Compound & Symmetry & System & Functional & Remark & Result \\
\hline
4H-SiC & P63mc & As on Si's site next to interstitial H, on the hexagonal site of Si, net spin 0 μB at charge +2 and 1 μB at charge +1, in a metastable form at charge +1 & DFT (r2SCAN) & a lower electronic state was found; one charge is never the lowest (negative U); the pair isn't bound at some charges; one vibration describes it poorly; from an extrapolated curve; such values missed their lab check & Huang–Rhys factor for lattice relaxation after the charge-state change +2 → +1, evaluated in charge state +1 17 \\
low quartz (SiO2) & - & Hf–F complex (HfSi–FO), total magnetic moment 0 μB for q = +1 and 1 μB for q = 0, metastable configuration at q = 0 & DD-r²SCAN & it has rearranged away from the named sites; one charge is never the lowest (negative U); one vibration describes it poorly; such values missed their lab check & Huang–Rhys factor for lattice relaxation after the charge-state change 0 → +1, evaluated in charge state +1 79; energy of the effective phonon mode at charge +1, 1D configuration coordinate for the +1/0 transition 23 meV; Huang–Rhys factor for lattice relaxation after the charge-state change +1 → 0, evaluated in charge state 0 91; energy of the effective phonon mode at charge 0, 1D configuration coordinate for the +1/0 transition 18 meV; full width at half maximum of the emission band at 0 K for electron capture at charge +1 0.48 eV; spectral width of the emission at T = 0 K (h⁺ capture, initial q = 0) 0.48 eV \\
corundum (Al2O3) & - & Ta at an interstitial site (Ta_i), spin magnetic moments of 1 and 0 μB in charge states +4 and +3, respectively & hybrid DFT (HSE06) & the same atoms are lower as another defect; an unsure charge correction; one vibration describes it poorly; such values missed their lab check & Huang–Rhys factor for lattice relaxation after the charge-state change +3 → +4, evaluated in charge state +4 34; energy of the effective phonon mode at charge +4, 1D configuration coordinate for the +4/+3 transition 35 meV; Huang–Rhys factor for lattice relaxation after the charge-state change +4 → +3, evaluated in charge state +3 44; energy of the effective phonon mode at charge +3, 1D configuration coordinate for the +4/+3 transition 52 meV; full width at half maximum of the emission band at 0 K for electron capture at charge +4 0.58 eV; spectral width of the emission at T = 0 K (h⁺ capture, initial q = +3) 0.60 eV \\
wurtzite GaN & P63mc, hexagonal & F–Li complex (F_i–Li_Ga), spin magnetic moments of 0 and 1 μB in charge states -1 and -2, respectively & hybrid DFT (HSE06) & a lower electronic state was found; one vibration describes it poorly; from an extrapolated curve; such values missed their lab check & Huang–Rhys factor for lattice relaxation after the charge-state change -1 → -2, evaluated in charge state -2 110 \\
alpha-quartz GeO2 & P3121 & vacancy of Ge, net spin 0 μB at charge -2 and 1 μB at charge -3, in a metastable form at charge -2 & HISS & a lower electronic state was found; one charge is never the lowest (negative U); an unsure charge correction; one vibration describes it poorly; from an extrapolated curve; such values missed their lab check & Huang–Rhys factor for lattice relaxation after the charge-state change -2 → -3, evaluated in charge state -3 42 \\
beta-Ga2O3 & C2/m, monoclinic & O self-interstitial (O_i), total magnetic moment 0 μB for q = 0 and 1 μB for q = -1, metastable configuration at q = 0 & hybrid DFT (HSE06) & one charge is never the lowest (negative U); one vibration describes it poorly; from an extrapolated curve; such values missed their lab check & Huang–Rhys factor for lattice relaxation after the charge-state change 0 → -1, evaluated in charge state -1 130 \\
monoclinic ZrO2 & - & substitutional Cd on the Zr site (CdZr), spin magnetic moments of 0 and 1 μB in charge states 0 and -1, respectively & hybrid DFT (HSE06) & a lower electronic state was found; one charge is never the lowest (negative U); one vibration describes it poorly; from an extrapolated curve; such values missed their lab check & Huang–Rhys factor for lattice relaxation after the charge-state change 0 → -1, evaluated in charge state -1 130 \\
zinc-blende GaAs & - & H–O complex (H_i–O_As), spin magnetic moments of 0 and 1 μB in charge states +2 and +1, respectively & hybrid DFT (HSE06) & one charge is never the lowest (negative U); one vibration describes it poorly; such values missed their lab check & Huang–Rhys factor for lattice relaxation after the charge-state change +1 → +2, evaluated in charge state +2 22; energy of the effective phonon mode at charge +2, 1D configuration coordinate for the +2/+1 transition 26 meV; Huang–Rhys factor for lattice relaxation after the charge-state change +2 → +1, evaluated in charge state +1 19; energy of the effective phonon mode at charge +1, 1D configuration coordinate for the +2/+1 transition 27 meV; full width at half maximum of the emission band at 0 K for electron capture at charge +2 0.10 eV \\
HfZrO4 & Pc, monoclinic & H–C complex (H_i–C_O), at an O site coordinated by 1 Hf and 2 Zr (mean distance 2.11 Å), magnetic moment 0 μB in charge state +1 and 1 μB in charge state 0 & HISS & a lower electronic state was found; one charge is never the lowest (negative U); one vibration describes it poorly; such values missed their lab check & Huang–Rhys factor for lattice relaxation after the charge-state change 0 → +1, evaluated in charge state +1 39; energy of the effective phonon mode at charge +1, 1D configuration coordinate for the +1/0 transition 70 meV; energy of the effective phonon mode at charge 0, 1D configuration coordinate for the +1/0 transition 39 meV \\
monoclinic HfO2 & P21/c & Ti on Hf's site next to interstitial H, net spin 1 μB at charge 0 and 0 μB at charge -1, in a metastable form at charge 0 & DFT (r2SCAN) & one charge is never the lowest (negative U); one vibration describes it poorly; from an extrapolated curve; such values missed their lab check & Huang–Rhys factor for lattice relaxation after the charge-state change 0 → -1, evaluated in charge state -1 42 \\
β-Si3N4 & P63/m & Al on Si's site next to interstitial H, net spin 0 μB at charge 0 and 1 μB at charge -1, in a metastable form at charge 0 & DD-r²SCAN & a lower electronic state was found; one charge is never the lowest (negative U); one vibration describes it poorly; such values missed their lab check & Huang–Rhys factor for lattice relaxation after the charge-state change -1 → 0, evaluated in charge state 0 15; energy of the effective phonon mode at charge 0, 1D configuration coordinate for the 0/-1 transition 338 meV; energy of the effective phonon mode at charge -1, 1D configuration coordinate for the 0/-1 transition 61 meV \\